DFT results

With optPBE-vdW, we obtain for tetragonal ZrLiRb2OF5 in I4mm an E_f of -3.35 eV atom⁻¹.

Calculations on orthorhombic AuTa in Pmmn with DFT-r2SCAN yield an E_f of -0.11 eV atom⁻¹.

With optB88-vdW, we obtain for cubic SnHf3C in Pm-3m an E_f of -0.47 eV atom⁻¹.

With DFT-PBEsol, we obtain for tetragonal Ga3Al3Co2Ti4 in I4/mmm an E_f of -0.47 eV atom⁻¹.